Simulation summary

When the cadmium-iron pair (Cd_{Ga}–Fe_{Ga}) in gallium mononitride (charge 0, spin 2, about C1 symmetry, nucleus: Ga with 4 N at 1.93 to 1.98 Å, 3.18 Å from the atom with the most spin) is calculated with HSE06, the C_Q(⁶⁹Ga) is 13.2 MHz, the EFG asymmetry (V_xx − V_yy)/V_zz is 0.13, the Voronoi spin population of the atom is 0.011 electrons, the s-orbital spin population in the atom's PAW sphere is 0.003 electrons, the p contribution to the site's PAW-sphere spin magnetisation is 0.008 electrons and the integrated d spin density inside the atomic PAW sphere is 0.002 electrons.